Compound  Space group  Case  Method  Remark  Result
tetragonal WGe2  I4/mmm, No. 139  bismuth-for-tungsten substitution, 1 out of 9  HSE06  doubtful: it includes the strain energy of another functional's geometry  energy of substitution 5.0 eV
orthorhombic Hf3Ga3Al4Tl2  F222, No. 22  -  SevenNet-0 (machine-learned potential)  -  volume per atom 19 A^3/atom
cubic Ra2PbTeO6  Fm-3m, No. 225  -  r²SCAN  -  m_h* (harmonic average over directions) 0.635 m_0
orthorhombic WMoRuRh  Pmmm, No. 47  neutral molybdenum-on-rhodium antisite, relative to the pure elements, supercell of 32 atoms  r²SCAN  -  E_form 1.6 eV
monoclinic La2RhAl4Ge2  C2/m, No. 12  neutral hydrogen at an interstitial site, supercell of 36 atoms  AM05  -  electronic density of states near the Fermi level (within about 0.4 eV) 0.401 states/eV per atom
TaPt  Cmcm  (110) surface, 10.8 Å film  r²SCAN  -  electron work function 4.3 eV
NiAl2  -  (100) film, about 13 Å thick ({111} on the underlying cubic axes), with Si for the outermost Al  r²SCAN  doubtful  electronic density of states near the Fermi level (within about 0.2 eV) 0.384 states/eV per atom
trigonal TiSn4Se10  P-3m1, No. 164  -  r²SCAN+D3(BJ)  -  calculated largest gap near E_F 0.362 eV; calculated highest occupied to lowest unoccupied eigenvalue gap 0.362 eV
tetragonal PdAg8  I4/mmm, No. 139  -  r²SCAN  -  electronic density of states near the Fermi level (within about 0.2 eV) 0.239 states/eV per atom
Al5As3Sb2  Imm2  (100) surface, 8.3 Å film  optPBE-vdW  -  CBM depth below vacuum 4.2 eV
rhombohedral Pd3Bi3Sb  R-3, No. 148  arsenic-for-bismuth substitution, 1 out of 12  PBEsol  -  electronic density of states near the Fermi level (within about 0.4 eV) 0.474 states/eV per atom
rhombohedral In4BiSb3S8  R-3m, No. 166  -  MACE-MPA-0 (machine-learned potential)  doubtful: the cell and its end members may not have kept one structure  ΔE_mix vs. R-3m InBiS2 and R-3m InSbS2 4.176 meV atom⁻¹
TeSO4  Ima2  -  PBEsol  -  heat of formation -1.1 eV per atom
tetragonal Mg5Ni (110)  P4/mmm, No. 123  film 8.8 angstroms in thickness  optB88-vdW  -  electronic density of states near the Fermi level (within about 0.2 eV) 0.540 states/eV per atom
cubic TaNb  Fd-3m, No. 227  titanium-for-niobium substitution, 1 out of 16  r²SCAN  -  electronic density of states near the Fermi level (within about 0.4 eV) 1.363 states/eV per atom
monoclinic Ag2Al (001)  C2/c, No. 15  film 4.6 angstroms in thickness  EAM (force field)  doubtful  surface energy σ 1.0 J/m2
tetragonal Mg3BN3  P4/mmm, No. 123  beryllium-for-boron substitution, 1 out of 8  r²SCAN  -  energy of substitution 0.9 eV
rhombohedral Zr4Se7S  R3m, No. 160  -  r²SCAN  -  heat of formation -1.6 eV per atom
tetragonal Zr2RuGa8  P4/mmm, No. 123  -  r²SCAN+SOC  -  electronic density of states near the Fermi level (within about 0.4 eV) 0.354 states/eV per atom
trigonal TiMoCN  P3, No. 143  -  r²SCAN  -  electronic density of states near the Fermi level (within about 0.4 eV) 0.374 states/eV per atom
triclinic Ga4Al2PAs5  P1, No. 1  neutral phosphorus-on-aluminum antisite (site 1 of 2), relative to the pure elements, supercell of 24 atoms  HSE06  doubtful: it includes the strain energy of another functional's geometry  E_form 3.4 eV
orthorhombic Sc7Ge2Te2  Imm2, No. 44  neutral tellurium-on-germanium antisite, supercell of 33 atoms  HSE06  -  electronic density of states near the Fermi level (within about 0.4 eV) 0.608 states/eV per atom
monoclinic Mg2Zn4S3Se3  Cm, No. 8  neutral sulfur monovacancy (site 1 of 3), supercell of 24 atoms  DD-r²SCANH  -  calculated largest gap near E_F 2.585 eV; calculated highest occupied to lowest unoccupied eigenvalue gap 2.585 eV
TlSbTeO6  P312  -  EV93  -  average high-frequency dielectric constant 3.496; zero-frequency electronic refractive index (directional average) 1.870; birefringence Δn (n_e − n_o) -0.081